With r²SCAN on HSE06 geometries, we obtain for Au incorporated on the Si sublattice (Au_Si) in 3C-SiC [F-43m, no. 216] (3C polytype, charge +2, spin 1/2, about C3v symmetry, nucleus: Si with 4 C at 1.88 to 1.89 Å, 3.43 Å from the atom with the most spin, mean of 3 alike) a net spin on the atom (in its Voronoi cell) of -0.001 electrons. With r²SCAN on HSE06 geometries, we obtain for Al incorporated on the Si sublattice adjacent to Ti incorporated on the Si sublattice (Al_Si–Ti_Si) in β-Si₃N₄ [P6₃/m, no. 176] (charge 0, spin 1/2, about C1 symmetry, nucleus: Si with 4 N at 1.72 to 1.77 Å, 1.77 Å from the atom with the most spin, the lower in isotropic coupling's size of 2 such) a net spin on the atom (in its Voronoi cell) of -0.001 electrons. With PBEsol on HSE06 geometries, we obtain for an interstitial Ti atom (Tiᵢ) in diamond-cubic Ge (at the measured lattice, charge +2, spin 1, about C3v symmetry, nucleus: Ge with 4 Ge at 2.44 to 2.52 Å and 1 Ti at 2.92 Å, 2.92 Å from the atom with the most spin, mean of 3 alike) a net spin on the atom (in its Voronoi cell) of 0.080 electrons. With DD-PBE0 on HSE06 geometries, we obtain for N incorporated on the P sublattice adjacent to a Ga vacancy (N_P–V_Ga) in zinc-blende GaP [F-43m, no. 216] (charge -1, spin 1, about C3v symmetry, nucleus: P with 4 Ga at 2.36 to 2.39 Å, 3.93 Å from the atom with the most spin, mean of 6 alike) a net spin on the atom (in its Voronoi cell) of 0.040 electrons.